First-principles data

* Ca3InN3 (P63/m): hybrid DFT (HSE06) calculated bandgap 1.4 eV
* Sc6SbS4 (Cmcm): DFT (r2SCAN) Sc 3d contribution to N(EF) in states per eV per Sc atom 1.03, Sb 5s contribution to N(EF) in states per eV per Sb atom 0.007, Sb 5p contribution to N(EF) in states per eV per Sb atom 0.075, S 3p contribution to N(EF) in states per eV per S atom 0.069
* InUCl4 (C2/c): hybrid DFT (HSE06) magnitude of the largest U magnetic moment within atomic spheres 2.71 Bohr magnetons
* IrPdGe2 (Pmc21): DFT (r2SCAN) Ge 4p PDOS per atom integrated over occupied states 2.6, normalized first moment of the occupied Ge 4p projected density of states about EF -4.13 eV